First-principles data

We ran PBEsol+SOC on Fe2Co in I4/mmm and found that its mean density of states in a window of roughly ±0.2 eV centred on EF is 0.564 states/eV per atom, its maximum atom-resolved spin moment is 2.619 μ_B and its max. abs. orbital moment on a single atom is 0.070 μ_B.

When AlB2-type CaSi2 in P6/mmm (at 10 GPa) is calculated with WC, the mean density of states in a window of roughly ±0.2 eV centred on EF is 0.459 states/eV per atom and the average band velocity magnitude at EF is 6.331 10⁵ m/s.

We ran LDA on orthorhombic CsIn2 in No. 74 and found that its mean density of states in a window of roughly ±0.2 eV centred on EF is 0.767 states/eV per atom.

When cubic RhSi2 in No. 225 is calculated with HSE06, the mean density of states in a window of roughly ±0.2 eV centred on EF is 0.293 states/eV per atom, the average band velocity magnitude at EF is 9.828 10⁵ m/s, the shear modulus (VRH average) is 16.11 GPa, the VRH Young's modulus is 46.91 GPa, the c11 is 187.8 GPa and the c12 is 172.1 GPa.

When tetragonal Y4AuZn in No. 123 is calculated with OFR2, the mean density of states in a window of roughly ±0.2 eV centred on EF is 1.442 states/eV per atom.

When MnOsAl in P4/nmm (+2% uniaxial strain along [100], other dimensions held) is calculated with MS2, the mean density of states in a window of roughly ±0.2 eV centred on EF is 0.752 states/eV per atom.

We ran vdW-DF2 on orthorhombic RuIrGe2 in No. 26 and found that its mean density of states in a window of roughly ±0.2 eV centred on EF is 0.614 states/eV per atom.

We ran HSE06 on trigonal Fe2Ga3 in No. 164 and found that its mean density of states in a window of roughly ±0.2 eV centred on EF is 0.193 states/eV per atom, its spin polarisation in the vicinity of the Fermi level is -5.31 % and its maximum atom-resolved spin moment is 2.843 μ_B.

We ran PBEsol on tetragonal Au2NiSn in No. 123 and found that its mean density of states in a window of roughly ±0.2 eV centred on EF is 0.643 states/eV per atom, its average band velocity magnitude at EF is 5.090 10⁵ m/s, its shear modulus (VRH average) is 24.86 GPa, its VRH Young's modulus is 70.65 GPa, its c11 is 179.2 GPa and its c12 is 136.6 GPa.

We ran PBEsol on orthorhombic BaPtGaSn2 in No. 44 and found that its mean density of states in a window of roughly ±0.2 eV centred on EF is 0.382 states/eV per atom, its shear modulus (VRH average) is 26.78 GPa, its VRH Young's modulus is 71.28 GPa, its Poisson's ratio from the Hill-averaged bulk and shear moduli is 0.331, its polycrystalline longitudinal sound velocity is 3.518 km s⁻¹ and its transverse elastic wave velocity in the polycrystal is 1.769 km s⁻¹.

We ran PBEsol on orthorhombic RuMoCN in No. 38 (remark: doubtful: the average over energy may be far from the value at the Fermi level itself, and can even change the other way) and found that its mean density of states in a window of roughly ±0.2 eV centred on EF is 0.461 states/eV per atom.

We ran LDA on Ca2PdIn in P4/mmm and found that its mean density of states in a window of roughly ±0.2 eV centred on EF is 0.498 states/eV per atom.

When orthorhombic SrNiAuZn2 in No. 63 is calculated with AM05 (remark: doubtful), the mean density of states in a window of roughly ±0.2 eV centred on EF is 0.533 states/eV per atom.

When Hf2Mo in C2/m is calculated with vdW-DF-cx, the mean density of states in a window of roughly ±0.2 eV centred on EF is 1.416 states/eV per atom and the average band velocity magnitude at EF is 3.264 10⁵ m/s.

We ran HSEsol on trigonal Zr2C in No. 164 and found that its mean density of states in a window of roughly ±0.2 eV centred on EF is 0.398 states/eV per atom.

When tetragonal Zn2LaInSi in No. 107 (cell parameters taken from Mg2LaInSi) is calculated with HSE06, the mean density of states in a window of roughly ±0.2 eV centred on EF is 0.483 states/eV per atom.

When hexagonal Zr3IrCuNiAl3 in No. 174 is calculated with HSE06, the mean density of states in a window of roughly ±0.2 eV centred on EF is 0.213 states/eV per atom.

When monoclinic VP4 in No. 15 ((100)-plane biaxial strain: -1.6%) is calculated with r²SCAN+rVV10, the mean density of states in a window of roughly ±0.2 eV centred on EF is 0.430 states/eV per atom.

When orthorhombic HgSnBiAs in No. 24 is calculated with r²SCAN+SOC, the mean density of states in a window of roughly ±0.2 eV centred on EF is 0.112 states/eV per atom.

We ran r²SCAN+rVV10 on trigonal HfMoS3Te in No. 156 (4 GPa) and found that its mean density of states in a window of roughly ±0.2 eV centred on EF is 0.592 states/eV per atom.

When L12 AlCu3 in No. 221 (3 GPa) is calculated with PBEsol, the mean density of states in a window of roughly ±0.2 eV centred on EF is 0.295 states/eV per atom and the average band velocity magnitude at EF is 10.82 10⁵ m/s.

We ran LDA on tetragonal ZrRh2Li in No. 123 (+1.2% [110]/[001] shear strain) and found that its mean density of states in a window of roughly ±0.2 eV centred on EF is 0.439 states/eV per atom, its average band velocity magnitude at EF is 5.164 10⁵ m/s, its energy difference ΔE with respect to the unstrained lattice is 0.488 meV/atom and its shear component of the stress tensor is 0.911 GPa.

We ran r2SCAN on orthorhombic CaZn2GaAl in No. 44 (cell parameters taken from LaZn2GaAl) and found that its mean density of states in a window of roughly ±0.2 eV centred on EF is 0.300 states/eV per atom, its Drude plasma energy ħω_p averaged over directions is 5.990 eV and its direction-averaged ρλ is 13.35 10⁻¹⁶ Ω m².

We ran r2SCAN on tetragonal TiPtCu2 in No. 123 (cell parameters taken from HfPtCu2) and found that its mean density of states in a window of roughly ±0.2 eV centred on EF is 0.833 states/eV per atom, its average band velocity magnitude at EF is 3.521 10⁵ m/s, its spin polarisation in the vicinity of the Fermi level is 23.74 % and its maximum atom-resolved spin moment is 0.868 μ_B.